Computed values

## o-Hf0.5Zr0.5O2(100)/a-SiO2 heterostructure, Hf atom (bonded to 7 O at 1.98 to 2.68 Å and 1 H at 2.04 Å; bonded to the added H; 0.8 Å into the orthorhombic Hf0.5Zr0.5O2 from the interface) at an O vacancy with added H (charge +1; 0.8 Å into the orthorhombic Hf0.5Zr0.5O2 from the interface) in a stack
PBEsol ΔSCF on HSE06 geometries results
remark: atoms' shifts narrowly missed their lab check; one small model of the interface; the alloy is an ordered stand-in; the frozen core made Hf's shifts 21% too large in test molecules
core-level Hf 4f binding-energy shift (relative to the mean line inside the orthorhombic Hf0.5Zr0.5O2 without the defect): 0.62 eV
initial-state part of the Hf 4f shift (relative to the mean line inside the orthorhombic Hf0.5Zr0.5O2 without the defect): 0.56 eV
final-state (screening) part of the Hf 4f shift (relative to the mean line inside the orthorhombic Hf0.5Zr0.5O2 without the defect): 0.06 eV